2H-VSe2 in P63/mmc, sheet, 2 layers by rVV10 → DOS near E_F (about ±0.2 eV) 0.274 states/eV per atom, near-E_F spin polarization -68.55 %, largest local spin magnetic moment μ_spin 0.964 Bohr magnetons, spin-orbit-induced magnetic anisotropy energy (positive for an easy axis) -0.161 meV/atom, magnetocrystalline anisotropy energy per unit film area (positive for an easy axis) -1.559 mJ/m², orbital magnetic moment of the most magnetic element -0.004 Bohr magnetons